DFT results

C_O near the a-SiO2/a-InGaZnO4 interface, 1.7 angstroms inside the InGaZnO4 (amorphous) from interface 1
functional: HISS
remark: one site in one model; one charge is only metastable; the glass itself may hold the carrier; includes a wider rearrangement of the stack; the same calculation in HSE06 missed its lab check
Et − Ev (+1/0), a-InGaZnO4: 3.71 eV

N on O's site near the interface of amorphous Al2O3 on amorphous InGaZnO4, 0.2 Å into the amorphous InGaZnO4 from interface 1
functional: TASK
remark: one site in one model; one charge is only metastable; the glass itself may hold the carrier; includes a wider rearrangement of the stack; an unsure charge correction; its depth differs with its charge; the same calculation in HSE06 missed its lab check
Et − Ev (+7/+5), a-InGaZnO4: -0.99 eV

V_O with added Cl near the a-HfO2/a-InGaZnO4 interface, 5.7 angstroms inside the HfO2 (amorphous) from interface 1
functional: HISS
remark: one site in one model; the passivant doesn't stay bonded at the defect; includes a wider rearrangement of the stack; its depth differs with its charge; the same calculation in HSE06 missed its lab check
Et − Ev (+3/+1), a-InGaZnO4: 2.12 eV